Computed values

According to r2SCAN+U, Ge3MoO6 [P-31c] has an atomic volume of 15.4 Å³ per atom.
At the rev-vdW-DF2 level, Ge2SeS [R3m] shows an atomic volume of 21.8 Å³ per atom.
At the PET-OMat, harmonic, on a structure that the potential relaxed and DFT didn't level, ErZrSbO5 [Pbcn] shows a lowest Γ-point optical phonon frequency from a machine-learned potential (negative if imaginary) of 25 cm-1, a MLIP highest zone-center phonon frequency without the non-analytical correction of 725 cm-1, a phonon ω_min over cell-doubling q (ML potential, < 0 if imaginary) of 17 cm-1, a largest imaginary phonon frequency from a machine-learning potential (given as negative, 0 if none) of 0 cm-1, a maximum phonon frequency (machine-learning potential) of 732 cm-1 and a first moment of the normalised phonon DOS from a machine-learned potential of 317 cm-1.
According to r2SCAN+rVV10, dichromium trisulfide [R-3c] has a largest site-resolved magnetic moment of 2.77 Bohr magnetons, a magnetization of 0.83 T and an energy change from FM to the most stable non-FM ordering of 20.8 meV per magnetic atom. Measurements on Cr2S3 (β, R-3) find an ordered moment of 1.72 μB (for Cr, 4.2 K, Cr I site).
At the DFT-r2SCAN level, NbFeC2 [R-3m] shows a largest site-resolved magnetic moment of 1.19 Bohr magnetons, a magnetization of 0.00 T, a magnitude of the spin polarization at the Fermi level of 0.00 % and an energy change from FM to the most stable non-FM ordering of -23 meV per magnetic atom.
According to r2SCAN+U, Fe3RhO6 [Pna2_1] has an atomic volume of 10.8 Å³ per atom.
At the rev-vdW-DF2 level, As2TeSe2 [R-3m] shows a heat of formation of 0.01 eV atom⁻¹.
According to r2SCAN+rVV10, Cu2Hg2SiSe5 [C2] has a heat of formation of -0.29 eV atom⁻¹.
According to DFT-r2SCAN, lithium iron nitride [I-42d] has a G of 82 GPa and a Young's modulus (Y) of 195 GPa.
According to DFT-r2SCAN, Co5Zn4 [I4/mmm] has a heat of formation of 0.03 eV atom⁻¹.
According to DFT-r2SCAN, the (110) facet of Au2MoO6 [P4_2/mnm] (remark: perhaps lowered by a distortion) has a surface energy γ of 0.22 J/m2.
According to r2SCAN+rVV10, MgSb4Te4 [P-3m1] has an atomic volume of 31.1 Å³ per atom.
At the r2SCAN+U level, CuSiO3 [P21/c] shows a G of 45 GPa and a Young's modulus (Y) of 115 GPa.
According to DFT-r2SCAN, beryllia [P6_222] has an ε_elec from r2SCAN of 3.34. Experiment gives BeO (P63mc) an electronic permittivity of 2.95 (square of refractive index).
At the r2SCAN+U level, RbCuCoF6 [P1] shows a G of 22 GPa and a Young's modulus (Y) of 55 GPa.
At the r2SCAN, quasi-harmonic to first order level, Mg2MoO4 [Fd-3m] shows a mean linear thermal expansion coefficient at 300 K from r2SCAN of 5.1 ×10⁻⁶ K⁻¹, an average linear thermal expansion coefficient from 300 to 1000 K calculated with r2SCAN of 6.8 ×10⁻⁶ K⁻¹, a r2SCAN-calculated mean Grüneisen constant at 300 K of 0.85 and an αV BT (300 K, r²SCAN) of 2.42 MPa/K.